Simulation summary

r2SCAN+rVV10 predicts that orthorhombic lithium indium oxide in Pnma, No. 62 has a density ρ of 5.84 g/cm^3, a decomposition energy (negative if stable) of -48 meV/atom and a cohesive energy (E_coh) of 4.49 eV/atom.
r2SCAN+rVV10 gives orthorhombic La2HfTe5 in Pnma, No. 62 a density ρ of 7.43 g/cm^3, a decomposition energy (negative if stable) of 9 meV/atom and a cohesive energy (E_coh) of 4.98 eV/atom.
r2SCAN predicts that orthorhombic BeGa4P4Se in Pmn21, No. 31 has a density ρ of 4.14 g/cm^3, a decomposition energy (negative if stable) of 19 meV/atom and a cohesive energy (E_coh) of 3.71 eV/atom.
r2SCAN predicts that GaZr4Se4S4 in F-43m has a density ρ of 4.70 g/cm^3, a decomposition energy (negative if stable) of 72 meV/atom, a cohesive energy (E_coh) of 5.16 eV/atom and a DOS at E_F of 0.43 per eV per atom.
r2SCAN gives NaB3C2N2 in P-6 a density ρ of 1.97 g/cm^3, a decomposition energy (negative if stable) of 23 meV/atom and a cohesive energy (E_coh) of 6.32 eV/atom.
r2SCAN predicts that monoclinic Ag7(SeO4)4 in C2, No. 5 has a density ρ of 5.48 g/cm^3, a decomposition energy (negative if stable) of 8 meV/atom, a cohesive energy (E_coh) of 3.32 eV/atom and a DOS at E_F of 0.35 per eV per atom.
rev-vdW-DF2 predicts that monoclinic Al2Te5 in C2/m, No. 12 has a density ρ of 5.11 g/cm^3.
r2SCAN+rVV10 predicts that hexagonal Sr4Cd2As2Se3 in P63/mmc, No. 194 has a density ρ of 5.14 g/cm^3, a decomposition energy (negative if stable) of 21 meV/atom and a cohesive energy (E_coh) of 3.88 eV/atom.
r2SCAN predicts that tetragonal Mg2Co5SiB2 in P4/mbm, No. 127 has a density ρ of 6.42 g/cm^3, a decomposition energy (negative if stable) of -44 meV/atom, a cohesive energy (E_coh) of 4.69 eV/atom and a DOS at E_F of 0.22 per eV per atom.
r2SCAN+rVV10 gives monoclinic KNa3Ba2O4 in P21/m, No. 11 a density ρ of 4.20 g/cm^3, a decomposition energy (negative if stable) of 30 meV/atom and a cohesive energy (E_coh) of 3.93 eV/atom.
r2SCAN predicts that orthorhombic TaNb in Cmmm, No. 65 has a density ρ of 12.29 g/cm^3, a decomposition energy (negative if stable) of 31 meV/atom, a cohesive energy (E_coh) of 7.17 eV/atom and a DOS at E_F of 0.87 per eV per atom.
r2SCAN predicts that monoclinic Ni4VW3O16 in P2, No. 3 has a density ρ of 7.39 g/cm^3, a decomposition energy (negative if stable) of 30 meV/atom, a cohesive energy (E_coh) of 5.80 eV/atom and a DOS at E_F of 0.25 per eV per atom.
r2SCAN gives tetragonal Li2ThGe2 in I4/mmm, No. 139 a density ρ of 6.71 g/cm^3, a decomposition energy (negative if stable) of -3 meV/atom, a cohesive energy (E_coh) of 3.97 eV/atom and a DOS at E_F of 0.42 per eV per atom.
r2SCAN predicts that orthorhombic Ta3Co4Si4 in Immm, No. 71 has a density ρ of 10.53 g/cm^3, a decomposition energy (negative if stable) of 92 meV/atom, a cohesive energy (E_coh) of 6.13 eV/atom and a DOS at E_F of 0.43 per eV per atom.
r2SCAN predicts that sigma-phase W2Ir has a density ρ of 20.14 g/cm^3, a cohesive energy (E_coh) of 7.76 eV/atom and a DOS at E_F of 0.713 per eV per atom.
r2SCAN gives orthorhombic GaTeCl in Pnnm, No. 58 a density ρ of 4.27 g/cm^3, a decomposition energy (negative if stable) of -52 meV/atom and a cohesive energy (E_coh) of 3.00 eV/atom. Experiment gives GaTeCl (phase not stated) a density of 4.17 g/cm³.
r2SCAN predicts that Ca3O(CO4) in Pnma has a density ρ of 3.51 g/cm^3 and a cohesive energy (E_coh) of 5.83 eV/atom.
r2SCAN predicts that CuIr7O17 in P-1 has a density ρ of 10.59 g/cm^3, a decomposition energy (negative if stable) of 50 meV/atom, a cohesive energy (E_coh) of 4.91 eV/atom and a DOS at E_F of 0.46 per eV per atom.
r2SCAN gives tetragonal LaRuSi3 in I4mm, No. 107 a density ρ of 5.95 g/cm^3, a decomposition energy (negative if stable) of 5 meV/atom, a cohesive energy (E_coh) of 5.57 eV/atom and a DOS at E_F of 0.37 per eV per atom.
r2SCAN predicts that LiPt in Cmcm has a density ρ of 11.17 g/cm^3, a decomposition energy (negative if stable) of 291 meV/atom, a cohesive energy (E_coh) of 3.98 eV/atom and a DOS at E_F of 0.66 per eV per atom.
r2SCAN gives triclinic Nd8PoO3(AsO4)7F in P1, No. 1 a density ρ of 6.15 g/cm^3.
r2SCAN predicts that tetragonal NaY2Al3Hf2O12 in I41/acd, No. 142 has a density ρ of 5.76 g/cm^3, a decomposition energy (negative if stable) of 13 meV/atom and a cohesive energy (E_coh) of 6.86 eV/atom.
r2SCAN predicts that YHfN in R-3m has a density ρ of 8.68 g/cm^3, a decomposition energy (negative if stable) of 92 meV/atom, a cohesive energy (E_coh) of 6.34 eV/atom and a DOS at E_F of 0.49 per eV per atom.
r2SCAN predicts that orthorhombic ScHfB3 in Cmcm, No. 63 has a density ρ of 7.59 g/cm^3, a cohesive energy (E_coh) of 6.64 eV/atom and a DOS at E_F of 0.324 per eV per atom.
r2SCAN+rVV10 predicts that cubic RbAl5CSe6 in F-43m, No. 216 has a density ρ of 4.11 g/cm^3 and a cohesive energy (E_coh) of 4.33 eV/atom.
r2SCAN predicts that orthorhombic Ba8Hf3Ta4O24 in Cmmm, No. 65 has a density ρ of 7.98 g/cm^3, a decomposition energy (negative if stable) of 20 meV/atom and a cohesive energy (E_coh) of 6.90 eV/atom.
r2SCAN gives monoclinic InTaO3 in C2/m, No. 12 a density ρ of 6.72 g/cm^3, a decomposition energy (negative if stable) of 79 meV/atom and a cohesive energy (E_coh) of 6.19 eV/atom.
r2SCAN predicts that tetragonal SrBe2As2 in I4/mmm, No. 139 has a density ρ of 4.58 g/cm^3, a decomposition energy (negative if stable) of -90 meV/atom and a cohesive energy (E_coh) of 3.77 eV/atom.
r2SCAN predicts that Cr2VBO6 in P-1 has a density ρ of 4.68 g/cm^3, a decomposition energy (negative if stable) of 12 meV/atom and a cohesive energy (E_coh) of 6.02 eV/atom.
r2SCAN gives orthorhombic ThCo in Cmcm, No. 63 a density ρ of 11.83 g/cm^3, a cohesive energy (E_coh) of 5.50 eV/atom and a DOS at E_F of 0.65 per eV per atom.
r2SCAN+rVV10 gives monoclinic Ba2SrTeO6 in C2/m, No. 12 a density ρ of 6.19 g/cm^3, a decomposition energy (negative if stable) of -45 meV/atom and a cohesive energy (E_coh) of 5.23 eV/atom.
r2SCAN gives orthorhombic NaCdInI4 in Pnma, No. 62 a density ρ of 4.81 g/cm^3, a decomposition energy (negative if stable) of 20 meV/atom and a cohesive energy (E_coh) of 2.24 eV/atom.